Simulation summary

r²SCAN+rVV10//rev-vdW-DF2 predicts that the reaction Mo(CH2CHCH2)Cp(CO)2* + O* → MoCp(CO)2* + CH2CH(CH2)O* on Mo(110) precovered with 4.6 O per nm² (slab cell with a surface area of 1.75 nm²) (remark: the same calculation in rev-vdW-DF2 missed its lab check on clean surfaces' barriers; only an estimate, as no saddle converged) has a transition-state energy relative to the separately adsorbed reactants of 2.05 eV.
RPBE//rev-vdW-DF2 predicts that the reaction Co(CH2CHCH2)(CO)3* + O* → Co(CO)3* + CH2CHCH2O* on the Co(0001) surface (remark: a ligand is bound by another atom than usual; only an estimate, as no saddle converged) has a transition-state energy relative to the separately adsorbed reactants of 1.65 eV.
r²SCAN+rVV10//rev-vdW-DF2 gives the reaction NiCl2* + H* → NiCl* + HCl* on Al/Ni-terminated NiAl(110) precovered with 12.8 H per nm² (slab cell with a surface area of 0.94 nm²) (remark: the same calculation in rev-vdW-DF2 missed its lab check on clean surfaces' barriers; the layer rearranges into a higher form than its reference, and a lower one may exist) a transition-state energy relative to the separately adsorbed reactants of 1.17 eV, an E_a,rev (from separately adsorbed products) of 0.37 eV and an E_TS(covered) − E_TS(clean), both relative to the gas phase of -0.19 eV.
optB88-vdW//rev-vdW-DF2 gives the reaction Ir(MeCp)(cod)* + O* → Ir(cyclo[CCH2CH2CHCHCH2CH2CH])(MeCp)* + OH* on Ir(111) precovered with 5.0 O per nm² (1.61 nm² cell, cod: 1,5-cyclooctadiene) (remark: the same calculation in rev-vdW-DF2 missed its lab check on clean surfaces' barriers) a transition-state energy relative to the separately adsorbed reactants of 1.14 eV.
optB88-vdW//rev-vdW-DF2 gives the reaction CHCCH(O)CHCCH* + O* → CHCCHCH(O)CC* + OH* on the Rh(100) surface (remark: the same calculation in rev-vdW-DF2 missed its lab check) a transition-state energy relative to the separately adsorbed reactants of 1.51 eV.
optB88-vdW//rev-vdW-DF2 predicts that WF6* + SiH3* → WF5* + SiH3F* on W(110) (remark: the same calculation in rev-vdW-DF2 missed its lab check; an adsorbed state has a lower form, perhaps behind a barrier; DFT didn't follow the whole path; the top lies below the separated reactants or products) has a transition-state energy relative to the separately adsorbed reactants of -0.01 eV.
rev-vdW-DF2 gives the reaction Ti(N(CH3)2)4* + H* → Ti(N(CH3)2)3* + HN(CH3)2* on Si/Ti-terminated Ti5Si3(0001) (remark: this method missed its lab check; the program warned about an electronic state; an H atom lies under the surface at this top, so a lower path may exist; a much lower path may exist; only an estimate, as no saddle converged) a transition-state energy relative to the separately adsorbed reactants of 1.89 eV.
RPBE//rev-vdW-DF2 gives the reaction Ti(N(CH3)2)2Cl2* + SiCl3* → Ti(N(CH3)2)2Cl* + SiCl4* on Si-terminated C49-TiSi2(021) (axes a < c < b) (remark: further bonds break past the saddle) a transition-state energy relative to the separately adsorbed reactants of 1.21 eV.
RPBE//rev-vdW-DF2 gives the reaction H2O* + Cl* → HCl* + OH* on Ni/Si-terminated NiSi(010) (axes b < a < c) (remark: the top lies below the separated reactants or products) a transition-state energy relative to the separately adsorbed reactants of 0.40 eV.
RPBE//rev-vdW-DF2 predicts that the surface reaction CoH* + H* = Co* + H2* on the Co/Si-terminated (110) facet of CoSi2 (remark: only an estimate, as no saddle converged) has a transition-state energy relative to the separately adsorbed reactants of 0.34 eV.
rev-vdW-DF2 predicts that the reaction Sc(N(CH3)2)3* + H* → Sc(N(CH3)2)2* + HN(CH3)2* on Al/Sc-terminated Al3Sc(111) precovered with 10.3 H per nm² (slab cell with a surface area of 2.03 nm²) (remark: this method missed its lab check on clean surfaces' barriers; the surface itself rearranges; the barrier may be too low, as DFT didn't follow the whole path; DFT didn't follow the whole path) has a transition-state energy relative to the separately adsorbed reactants of 0.86 eV.
rev-vdW-DF2 gives the reaction CH2C(O)O* + O* → CHC(O)O* + OH* on the Pt(111) surface (remark: this method missed its lab check) a transition-state energy relative to the separately adsorbed reactants of 1.29 eV.
rev-vdW-DF2 gives the reaction RuCl2(CO)3* + Zn* → RuCl(CO)3* + ZnCl* on Ru(0001) precovered with 15.7 Zn per nm² (1.59 nm² cell) (remark: this method missed its lab check on clean surfaces' barriers; it may split as it lands) a transition-state energy relative to the separately adsorbed reactants of 0.03 eV.
optB88-vdW//rev-vdW-DF2 gives the reaction MoCl5* + H* → MoCl4* + HCl* on Si-terminated Mo3Si(110) precovered with 14.8 H per nm² (slab cell with a surface area of 1.35 nm²) (remark: the same calculation in rev-vdW-DF2 missed its lab check on clean surfaces' barriers; the layer rearranges into a higher form than its reference, and a lower one may exist; only an estimate, as no saddle converged) a transition-state energy relative to the separately adsorbed reactants of 1.33 eV.
RPBE//rev-vdW-DF2 predicts that the reaction Cu(C2H5)* + H* → Cu* + C2H6* on Al/Cu-terminated η2-CuAl(001) (axes b < c < a) (remark: a lower minimum lies just before the saddle) has a transition-state energy relative to the separately adsorbed reactants of 0.95 eV.
r²SCAN+rVV10//rev-vdW-DF2 predicts that the reaction Ta(CH3O)3(NH2)* + H* → Ta(CH3O)2(NH2)* + CH3OH* on N-terminated ε-TaN(10-11) (remark: the same calculation in rev-vdW-DF2 missed its lab check; a much lower path may exist; only an estimate, as no saddle converged) has a transition-state energy relative to the separately adsorbed reactants of 2.44 eV.